Calculated properties

Q: What does rev-vdW-DF2 give for PtSe₂ [Pa-3] (remark: doubtful: two programs disagree under rev-vdW-DF2)?
A: The energy per atom referenced to the P21/c structure is 33.73 meV per atom.